Calculated properties

W2Mo3S9Se in Cm by TASK (remark: doubtful) -> electron band mass 0.62 mₑ
orthorhombic BaSi2 in Pnma, F substituting for Si (site 1 of 3), 3.12% F by r2SCAN (remark: doubtful: the result may have an error that comes from the set-up or the analysis) -> largest local spin magnetic moment μ_spin 0.133 μ_B
In4Al3As2Sb5 in #8, lead-for-indium substitution (site 3 of 4), site fraction 1/12 by HSEsol (remark: doubtful) -> net μ_spin per cell 0.500 μ_B, largest local spin magnetic moment μ_spin 0.054 μ_B
Zr3NbN4 (11-20) surface in #166, 8.0 Å slab by r2SCAN -> calculated energy band gap 0.00 eV